DFT results

compound, case, functional, remark, ⁶⁹Ga principal hyperfine coupling constant (smallest in magnitude) [MHz], ⁶⁹Ga A-tensor eigenvalue of intermediate magnitude [MHz], ⁶⁹Ga principal hyperfine coupling constant (largest in magnitude) [MHz]
wurtzite gallium(III) nitride, "nearest-neighbor As_N–As_N pair, charge +1, spin 1/2, about Cs symmetry, nucleus: Ga with 4 N at 1.93 to 1.95 Å, 5.05 Å from the atom with the most spin, mean of 2 alike", HSE06, the isotropic part lacks core polarization, 9.98, 10.5, 18.6
beta-gallia, "W_Ga center, charge 0, spin 3/2, on the Ga site with 6 O at a mean 2.00 Å, about Cs symmetry, nucleus: Ga with 4 O at 1.83 to 1.87 Å, 3.43 Å from the atom with the most spin, mean of 2 alike", HSE06, the isotropic part lacks core polarization, 14.1, 14.4, 16.3